{"compound": "pristine Ru(0001)", "system": "surface Ru atom (bonded to 9 Ru, and to N and Zr of the adsorbate; 0.2 Å above the adsorbate-free surface's top heavy atom) beside intact adsorbed Zr(NMe2)4, adsorbate coverage of 0.99 per nm²", "method": "PBEsol ΔSCF on r²SCAN+rVV10 geometries", "remark": "its lab check passed, but had no case like this", "E_B(Ru 3d5/2) (E_F = 0, calibrated to one experimental line) [eV]": 279.79, "ΔE_B(Ru 3d5/2) relative to the substrate line [eV]": -0.20}